Task: estimate the r2SCAN meta-GGA result for an O atom (bonded to 2 In and 1 Ga; 3.62 Å from the defect) at interstitial H (charge -1; as a hydroxyl; nearest metals Ga at 2.5 Å, In at 2.6 Å, Zn at 2.8 Å, In at 3.0 Å and In at 3.1 Å) in amorphous InGaZnO4 of low density (5.24 g/cm³) (remark: such values missed their lab check; a learned potential made the glass; metals trap two of the electrons, and in HSE06 such forms are almost never as stable as charge +1).
Answer: ¹⁷O quadrupole coupling C_Q (eQV_zz/h) 4.41 MHz and asymmetry parameter η of the electric field gradient tensor 0.80